Calculated properties

Q: What does LDA give for cubic CdZn (No. 221)?
A: The D(E) averaged from about 0.2 eV below to about 0.2 eV above E_F is 0.385 states/eV per atom.

Q: What does rev-vdW-DF2 give for hexagonal WSn₂Se₆ (No. 187) (on the lattice of WMo2Se6)?
A: The D(E) averaged from about 0.2 eV below to about 0.2 eV above E_F is 0.341 states/eV per atom.

Task: estimate the rev-vdW-DF2 result for rhombohedral Mn₂SSe₂ (No. 166).
Answer: D(E) averaged from about 0.2 eV below to about 0.2 eV above E_F 0.611 states/eV per atom, spin polarization near E_F 5.97 % and largest atomic spin magnetic moment 3.463 μB

Q: What does r2SCAN+rVV10 give for tetragonal Rh₈Cu (No. 139)?
A: The D(E) averaged from about 0.2 eV below to about 0.2 eV above E_F is 1.618 states/eV per atom.

Q: What does r²SCAN give for tetragonal AgSe (No. 87) (-1.2% uniaxial strain along [001])?
A: The D(E) averaged from about 0.2 eV below to about 0.2 eV above E_F is 0.330 states/eV per atom, the E_strain is 1.314 meV per atom and the σ (uniaxial, tension positive) is -1.486 GPa.

Q: What does OFR2 give for orthorhombic Zr₃C₂N (No. 71)?
A: The D(E) averaged from about 0.2 eV below to about 0.2 eV above E_F is 0.207 states/eV per atom.

Q: What does PBEsol give for tetragonal WPd₆Ga (No. 123)?
A: The D(E) averaged from about 0.2 eV below to about 0.2 eV above E_F is 0.695 states/eV per atom.

Task: estimate the LDA (VWN) result for tetragonal Ta₅W₄Ru (No. 123).
Answer: D(E) averaged from about 0.2 eV below to about 0.2 eV above E_F 0.502 states/eV per atom

Task: estimate the PBEsol result for rhombohedral TaNb₄N₅ (No. 166) (at 6 GPa).
Answer: D(E) averaged from about 0.2 eV below to about 0.2 eV above E_F 0.448 states/eV per atom

Q: What does vdW-DF-cx give for monoclinic SnBiS (No. 12) (at 3 GPa)?
A: The D(E) averaged from about 0.2 eV below to about 0.2 eV above E_F is 0.237 states/eV per atom.

Q: What does r2SCAN+SOC give for tetragonal La₃RhS₂ (No. 139) (remark: doubtful)?
A: The D(E) averaged from about 0.2 eV below to about 0.2 eV above E_F is 0.785 states/eV per atom.

Task: estimate the r²SCAN result for cubic YWF₆ (No. 225) (+1% biaxial strain in the (001) plane).
Answer: D(E) averaged from about 0.2 eV below to about 0.2 eV above E_F 1.736 states/eV per atom, E_strain 2.451 meV per atom and average in-plane normal stress (+ tensile, − compressive) 2.394 GPa

Q: What does PBEsol give for ScTiN2 (P4/mmm)?
A: The D(E) averaged from about 0.2 eV below to about 0.2 eV above E_F is 0.282 states/eV per atom and the Fermi-surface average of v_F is 6.634 10⁵ m/s.

Task: estimate the HSE06 result for tetragonal CeSn (No. 141) (remark: doubtful: the run may have ended in a false, metastable or unconverged electronic or spin state).
Answer: D(E) averaged from about 0.2 eV below to about 0.2 eV above E_F 1.215 states/eV per atom, spin polarization near E_F 59.80 % and largest atomic spin magnetic moment 0.994 μB

Q: What does LDA (VWN) give for tetragonal Pt₆ZnSb (No. 123)?
A: The D(E) averaged from about 0.2 eV below to about 0.2 eV above E_F is 0.542 states/eV per atom.

Task: estimate the r²SCAN result for ScCo2 (Fd-3m) (no spin).
Answer: D(E) averaged from about 0.2 eV below to about 0.2 eV above E_F 1.192 states/eV per atom

Q: What does LDA give for TiMoS2Se2 (P3m1) (+3% uniaxial strain along [11-20], other dimensions held)?
A: The D(E) averaged from about 0.2 eV below to about 0.2 eV above E_F is 0.318 states/eV per atom, the E_strain is 8.724 meV per atom and the σ (uniaxial, tension positive) is 4.895 GPa.

Task: estimate the HSEsol result for cubic TaCo₄Au (No. 216) (spins ferromagnetic).
Answer: D(E) averaged from about 0.2 eV below to about 0.2 eV above E_F 0.499 states/eV per atom, spin polarization near E_F -30.17 % and largest atomic spin magnetic moment 1.948 μB

Q: What does r²SCAN give for tetragonal TaV₂Ge₂ (No. 127) (+2% uniaxial strain along [100])?
A: The D(E) averaged from about 0.2 eV below to about 0.2 eV above E_F is 0.662 states/eV per atom, the E_strain is -1.985 meV per atom and the σ (uniaxial, tension positive) is 0.925 GPa.

Q: What does mBEEF give for monoclinic MnIrO₄ (No. 10) (+2% biaxial strain in the (100) plane) (remark: doubtful)?
A: The D(E) averaged from about 0.2 eV below to about 0.2 eV above E_F is 0.353 states/eV per atom, the spin polarization near E_F is 63.02 % and the largest atomic spin magnetic moment is 3.085 μB.

Q: What does PBEsol give for trigonal Rb₂CuNiCl₆ (No. 164) (+2% biaxial strain in the (0001) plane) (remark: doubtful: the average over energy may be far from the value at the Fermi level itself, and can even change the other way)?
A: The D(E) averaged from about 0.2 eV below to about 0.2 eV above E_F is 0.788 states/eV per atom.

Q: What does SCAN+rVV10 give for tetragonal Zr₂VSi₂ (No. 127)?
A: The D(E) averaged from about 0.2 eV below to about 0.2 eV above E_F is 0.514 states/eV per atom.

Q: What does PBEsol give for Pd7In (I4/mmm) (-1.5% uniaxial strain along [001])?
A: The D(E) averaged from about 0.2 eV below to about 0.2 eV above E_F is 1.280 states/eV per atom and the σ (uniaxial, tension positive) is -1.286 GPa.

Q: What does r2SCAN-L give for tetragonal CsRbNbCl₄Br₂ (No. 119) (-1.5% uniaxial strain along [001])?
A: The D(E) averaged from about 0.2 eV below to about 0.2 eV above E_F is 1.274 states/eV per atom.